First-principles data

RhB [P63/mmc], (10-10) surface, 5.8 Å film
functional: GGA-PBE
remark: doubtful: it includes the strain energy of another functional's geometry
surface energy: 2.34 J/m2

Na2PdC2 [P-3m1], Ga substituting for C, under -2% of biaxial strain in the (0001) plane (on the ordered crystal's own axes), 1 in 12
functional: GGA-PBEsol
net spin moment of the cell: 0.999 μB
largest spin moment on one atom: 0.253 μB

zinc-blende ZnSe [F-43m], (110) surface, 6.0 Å film
functional: GGA-PBEsol
ionization energy: 5.67 eV
experiment: ionisation energy 6.82 eV ((110) face, photothreshold)

GaSbP6 [R3m], zinc substituting for gallium, 1 in every 4, with +2% equibiaxial strain parallel to (0001) in the ordered crystal's frame
functional: GGA-PBEsol
density of states within about 0.4 eV of the Fermi level: 0.187 states/eV per atom

thortveitite-type Sc2Si2O7(110) surface, film thickness 5.0 Å
functional: DFT-LDA
ionization energy: 7.29 eV

TaSSe [P3m1], arsenic substituting for selenium (site 4 of 4), 25% As substitution
functional: r2SCAN+rVV10
density of states within about 0.4 eV of the Fermi level: 0.704 states/eV per atom

Zr3MoN4 [P-6m2], tin substituting for zirconium (site 2 of 2), 1 out of 12
functional: vdW-DF-C09
density of states within about 0.4 eV of the Fermi level: 0.591 states/eV per atom

rutile VO2 [P42/mnm], (100) surface, 6.9 Å film
functional: GGA-PBE
density of states within about 0.2 eV of the Fermi level: 0.413 states/eV per atom
spin polarisation near the Fermi level: 97.56 %
largest spin moment on one atom: 1.452 μB

Ge3SiO8 [C2/m]
functional: GGA-PBEsol
volume: 9.0 Å³/atom

Li2TaNbO6 [Fm-3m]
functional: MS2
remark: doubtful: it includes the strain energy of another functional's geometry
energy of formation: -2.49 eV/atom

Sr2ZrTiO6 [I4/m], (100) surface, 5.7 Å film
functional: PET-OMat-S (machine-learned potential)
surface energy: 0.82 J/m2

C54-TiSi2(001) surface, film thickness 8.6 Å
functional: WC
remark: doubtful: it includes the strain energy of another functional's geometry
surface energy: 2.12 J/m2

Hf2ZrSe6 [P-3m1], iodine substituting for selenium (site 1 of 3), 1 out of 24
functional: DFT-LDA
remark: doubtful: it includes the strain energy of another functional's geometry
substitution energy: -0.01 eV

HfMoCN [P3m1]
functional: PET-OMat-S (machine-learned potential)
volume: 11.2 Å³/atom

Zr4CN3 [Pm-3m]
functional: rSCAN
remark: doubtful: it includes the strain energy of another functional's geometry
energy of mixing from ZrN and ZrC in the Fm-3m structure: -38.89 meV/atom

NiAs-type PtBi(11-20) surface [P6_3/mmc], film thickness 6.5 Å
functional: DFT-LDA
surface energy: 0.94 J/m2